{"formula": "a-SiO₂ surface, OH coverage 4.1 nm⁻²", "case": "etch step (*O)3Si(OH) + HF(g) + H2O(g) → (*O)3SiF + H2O(g) + H2O(g) (HF replacing OH, with H2O as the proton's relay), initial first coordination shell of one Si: four O neighbors at 1.60, 1.63, 1.64, 1.64 Å, in-plane cell area 1.45 nm²", "xc": "ωB97M-V//r2SCAN+rVV10 with a CCSD(T) cluster correction", "remark": "r2SCAN+rVV10 missed its lab check on barriers; one patch of a glass that a learned potential made; one site of one small amorphous model; the surface is metastable, as it has a lower form", "activation barrier (from the adsorbed state) [eV]": 0.85, "transition-state energy (relative to the separated reactants) [eV]": -0.32, "reverse barrier (from the adsorbed products) [eV]": 0.89, "overall barrier (largest rise from any state to a later one, desorption included) [eV]": 0.89}
{"formula": "gas-phase reaction [Lu(NEt2)3]2 → 2 Lu(NEt2)3", "xc": "a collision-limit estimate on r2SCAN-D4//PBE0-D3(BJ)", "remark": "not checked against measurements", "log10 of an upper bound on the high-pressure rate constant in s⁻¹ (200 °C)": -3.2, "log10 of an upper bound on the high-pressure rate constant in s⁻¹ (300 °C)": 1.1, "log10 of an upper bound on the high-pressure rate constant in s⁻¹ (400 °C)": 4.2}
{"formula": "CoSi₂", "sg": "Fm3̄m", "case": "suspended (111)-oriented film, 1.84 nm in thickness,, 18 atomic layers, Si termination top and bottom, bulk-truncated d12(Si–Co) = 0.77 Å, ordered H adatoms (8.2 nm⁻²) on the top face only", "xc": "RPBE on rescaled r2SCAN geometries", "remark": "not checked against measurements", "adsorption energy per H atom (against ½ H2, negative if bound, without zero-point energy) [eV]": -0.20}
{"formula": "the gas-phase dissociative electron attachment e⁻ + ZnEt(NH2) → Zn(NH2)⁻ + C2H5", "xc": "r2SCAN-D4//ωB97X-D3(BJ)", "remark": "not checked against measurements", "thermochemical threshold energy at 0 K [eV]": 1.61}
{"formula": "amorphous InGaZnO4 (cooled at 3 K/ps)", "case": "O atom (bonded to 3 In and 1 Ga; to 2 In and 1 Ga without the defect; 3.62 Å from the defect) at an O vacancy (charge 0; the missing O was bonded to 2 Ga and 1 Zn; nearest metals Zn at 1.4 Å, Ga at 1.6 Å, Ga at 2.6 Å, Ga at 3.2 Å and Zn at 3.5 Å)", "xc": "r²SCAN", "remark": "such values missed their lab check; a learned potential made the glass", "quadrupole coupling C_Q of ¹⁷O [MHz]": 3.73, "field-gradient asymmetry η": 0.51}
{"formula": "GaCl on unpassivated, bare Cu(111)", "case": "molecular adsorption, coverage 1.14 nm⁻²", "xc": "vdW-DF2", "shortest bond from adsorbate Ga to surface Cu [Å]": 2.53}
{"formula": "ScF3(100) at its fivefold site", "case": "reaction Sc* + 3 F* + Sn(acac)2(g) → Sc vacancy + ScF2(acac)(g) + SnF(acac)(g) at a top Sc atom (originally bonded to 5 F), 1.62 nm² cell", "xc": "HSE06-D3(BJ)//r2SCAN+rVV10", "remark": "r2SCAN+rVV10 missed its lab check on which materials etch; the vacancy's form may be peculiar to r2SCAN+rVV10", "overall reaction energy per atom removed [eV]": 4.67}
{"formula": "CH₂CHCHCH₂O on Ru(101̄1)", "xc": "rev-vdW-DF2", "shortest bond from adsorbate C to surface Ru [Å]": 2.13, "shortest bond from adsorbate H to surface Ru [Å]": 1.83, "shortest bond from adsorbate O to surface Ru [Å]": 2.06, "longest C-H bond length within the adsorbate [Å]": 1.19, "longest C-C bond length within the adsorbate [Å]": 1.52, "C-O bond length within the adsorbate [Å]": 1.43}
{"formula": "amorphous HfO₂ surface bearing 6.7 OH groups per nm²", "case": "tetrakis(dimethylamido)hafnium adsorbed on a full inhibitor layer of hexanethiol (bound by HexSH + OH* → C6H13S* + H2O; 4.2 per nm²), less one molecule per cell,, 1.19 nm² supercell", "xc": "transition-state theory on HSE06-D3(BJ)//r2SCAN+rVV10", "remark": "not checked against measurements; one patch of a glass that a learned potential made; the reference layer relaxed to a lower form; with estimated vibrations", "Arrhenius activation energy of molecular desorption (250 °C) [eV]": 0.69, "log10 of the rate constant of molecular desorption in s⁻¹ (150 °C)": 10.8, "log10 of the rate constant of molecular desorption in s⁻¹ (250 °C)": 12.4}
{"formula": "an O vacancy holding two H in amorphous In-Ga-Zn oxide (In:Ga:Zn = 3:1:1)", "case": "mean over sites", "xc": "HISS + transition-state theory with r2SCAN prefactors", "remark": "a learned potential made the glass; not checked against measurements; a larger cell would probably lower r2SCAN's barrier at most sites", "log10 of the lowest-barrier hop's rate per second (charge 0, from two H on metals to H2, at 100 °C)": -4.1, "log10 of the lowest-barrier hop's rate per second (charge 0, from two H on metals to H2, at 250 °C)": 0.9, "log10 of the lowest-barrier hop's rate per second (charge 0, from two H on metals to H2, at 400 °C)": 3.6}
{"formula": "gaseous OsCl", "case": "name: osmium monochloride", "xc": "r2SCAN-D4//ωB97X-D3(BJ)", "remark": "not checked against measurements", "anion vertical detachment energy [eV]": 2.31}
{"formula": "α-Al2O3", "sg": "R-3c", "case": "Cu on Al's site, charge -2, Cu relaxed off the site, no free-carrier scattering, 1e20 defects/cm³", "xc": "HSE06 (partly with r2SCAN force constants) + T-matrix and Boltzmann transport", "remark": "the same calculation in r2SCAN missed its lab check on dopants that give free carriers", "mean phonon-defect scattering rate from the mass change alone (2 THz) [ns⁻¹]": 0.15, "mean phonon-defect scattering rate from the mass change alone (3 THz) [ns⁻¹]": 0.99, "mean phonon-defect scattering rate from the mass change alone (4 THz) [ns⁻¹]": 4.6, "mean phonon-defect scattering rate from the mass change alone (6 THz) [ns⁻¹]": 85, "mean phonon-defect scattering rate from the mass change alone (8 THz) [ns⁻¹]": 80, "mean phonon-defect scattering rate from the mass change alone (12 THz) [ns⁻¹]": 36}